Computed values

RbIO₂F₂ (Pca2₁, #29), (100) face, 8.4-Å-thick slab; SevenNet-0 (machine-learned potential); specific surface energy 0.17 J m⁻²
Ca₃YHf₂As₆ (calcium yttrium hafnium arsenide) (C2/m, #12), (010) face, 5.9-Å-thick slab; r2SCAN+SOC (remark: doubtful: it includes the strain energy of another functional's geometry); specific surface energy 1.30 J m⁻²